Calculations on Hf2NbCo3 in R-3m with r2SCAN yield a ΔEf of -0.18 eV atom⁻¹. With PBEsol, we obtain for Al3GeP2 in I-4m2 a ΔEf of -0.29 eV atom⁻¹. With r²SCAN+rVV10, we obtain for Ti2PTe2 in P-3m1 a ΔEf of -1.04 eV atom⁻¹. With r2SCAN, we obtain for CrSeS in Imma a ΔEf of -0.67 eV atom⁻¹. Calculations on In3GaP4 in I-42m with HSE06 yield a ΔEf of -0.37 eV atom⁻¹. Calculations on YPdCu4 in F-43m with r2SCAN yield a ΔEf of -0.35 eV atom⁻¹. Calculations on ReCoOs2 in Pmmn with r2SCAN yield a ΔEf of 0.01 eV atom⁻¹. Calculations on Pb7GdTh7CmCl48 in P3 with r²SCAN+rVV10 yield a ΔEf of -2.15 eV atom⁻¹. With r2SCAN, we obtain for K6Li4Ba5Mg5H30 in P1 a ΔEf of -0.47 eV atom⁻¹. Calculations on Cu3Nb7O19 in P63/m with r2SCAN yield a ΔEf of -2.49 eV atom⁻¹. With r2SCAN, we obtain for Nb5Ge3 in I4/mcm a ΔEf of -0.56 eV atom⁻¹. With r2SCAN, we obtain for Y4N2Te3 in Pnnm a ΔEf of -1.74 eV atom⁻¹. With r2SCAN, we obtain for Hf2Ti19Al39 in Pmmm a ΔEf of -0.45 eV atom⁻¹. With r2SCAN, we obtain for Ca7GdF16 in P-6m2 a ΔEf of -3.96 eV atom⁻¹. Calculations on BaSrCuSF3 in P4/nmm with r2SCAN yield a ΔEf of -3.12 eV atom⁻¹. With r2SCAN, we obtain for Li6Zn6SbO4(AsO4)5 in P1 a ΔEf of -1.75 eV atom⁻¹. With HSE06, we obtain for Bi8In3IrTa3AsO28 in P1 a ΔEf of -1.64 eV atom⁻¹. With r²SCAN+rVV10, we obtain for SnO(SeO4) in C2/c a ΔEf of -1.11 eV atom⁻¹. With r2SCAN, we obtain for ScTi2N3 in I4/mmm a ΔEf of -2.00 eV atom⁻¹. Calculations on primitive tetragonal YRh4B4 with r2SCAN yield a ΔEf of -0.64 eV atom⁻¹. Calculations on Na2BaGeTe4 in I-42m with r²SCAN+rVV10 yield a ΔEf of -0.99 eV atom⁻¹. Calculations on BiSc3Ge6Se12 in C2/m with r²SCAN+rVV10 yield a ΔEf of -0.80 eV atom⁻¹. With r²SCAN+rVV10, we obtain for Na3HI2 in Immm (spin-paired calculation) a ΔEf of -1.03 eV atom⁻¹. With r2SCAN, we obtain for Mo3NiPt2 in Pmma a ΔEf of -0.21 eV atom⁻¹.